We ran r²SCAN on rhombohedral Pt$_{3}$Ga$_{2}$Al$_{3}$ (space group R-3m, No. 166) and found that its V/N is 16.5 Å³/atom. We ran r2SCAN+U on triclinic BaCoFe$_{3}$O$_{7}$ (space group P1, No. 1) and found that its calculated minimum direct band gap is 1.41 eV. When rhombohedral MnPtF$_{6}$ (space group R-3, No. 148) is calculated with r²SCAN, the density ρ is 5.70 g/cm³, the energy above the lowest-energy combination of other phases is -10 meV per atom and the E$_{coh}$ per atom is 3.88 eV atom⁻¹. Measurements on MnPtF6 (R-3) find a density of 5.64 g/cm³ (LiSbF6 type, powder). We ran r²SCAN on monoclinic CeF6Hg (space group P21/m) (spin polarisation off) and found that its calculated minimum direct band gap is 2.38 eV. We ran GGA-PBE on orthorhombic Rb$_{2}$ZrS$_{3}$ (space group Cmcm, No. 63) and found that its magnetic moment is 0.00 Bohr magnetons per atom. We ran r2SCAN+rVV10 on monoclinic lithium yttrium iodide (space group C2, No. 5) and found that its V/N is 32.9 Å³/atom. When hexagonal Y2O2S (space group P-3m1) is calculated with r2SCAN+rVV10, the magnetic moment is 0.00 Bohr magnetons per atom. We ran GGA-PBE on GdMgZn (space group P-62m) and found that its density ρ is 5.85 g/cm³, its energy above the lowest-energy combination of other phases is -15 meV per atom, its E$_{coh}$ per atom is 2.37 eV atom⁻¹ and its density of states at the Fermi level is 0.77 per eV per atom. We ran optB86b-vdW on monoclinic Pd$_{3}$Se$_{4}$Cl$_{2}$ (space group C2/m, No. 12) and found that its calculated energy band gap is 0.33 eV. When BiO2H2F (space group P2_1/m, #11) is calculated with HSE, the calculated minimum direct band gap is 5.06 eV, the density ρ is 6.68 g/cm³ and the energy above the lowest-energy combination of other phases is 55 meV per atom. When monoclinic Ag$_{2}$CuF$_{4}$ (space group C2/m, No. 12) is calculated with r²SCAN, the V/N is 12.9 Å³/atom. We ran r²SCAN on the copper zinc titanium sulfide Cu2ZnTiS4 (space group I-4, #82) (temperature: 300, doping: 20) and found that its Fermi surface complexity factor at 300 K for an electron concentration of 10²⁰ cm⁻³ is 1.0, its best-to-worst-axis S²σ ratio at 300 K, at the electron concentration that maximises the best-axis S²σ is 2.2, its p-type N$_{v}$*K* at 300 K and a carrier density of 10²⁰ cm⁻³ is 3.9 and its p-type PF_best/PF_worst at 300 K and the optimal doping for the best axis is 1.1.